Simulation summary

r2SCAN+rVV10 run on In2Sn7Te10 (space group P4/mmm) finished: ρ = 6.43 g cm⁻³, cohesive energy = 3.12 eV/atom, density of states at the Fermi energy = 0.475 per eV per atom
DFT (r2SCAN) run on CuSi4P3 (space group Cm) finished: average volume per atom = 18 Å³/atom